Simulation summary

Ag2 Ca1 in Imma was studied in DFT (PBEsol) (remark: not checked against measurements), where its EPC constant λ equals 0.178, its electron–phonon transport coupling parameter λtr for current along a equals 0.159, its electron–phonon transport coupling parameter λtr for current along b equals 0.191, its transport electron-phonon coupling constant λtr along c equals 0.164 and its logarithmically averaged phonon energy ħω_log equals 8.93 meV.